Simulation summary

Q: What does r2SCAN+rVV10//rev-vdW-DF2 give for H2 adsorbed on the (110) face of molybdenum with an existing adlayer of 1.7 acac/nm² (1.75 nm² cell, acac: acetylacetonate) (remark: the same calculation in rev-vdW-DF2 missed its lab check on clean surfaces; it may split as it lands; the search may have missed a lower arrangement of the layer; the clean surface's cell may differ in width)?
A: The ΔE_ads relative to the clean surface (positive = weaker adsorption) is -0.05 eV.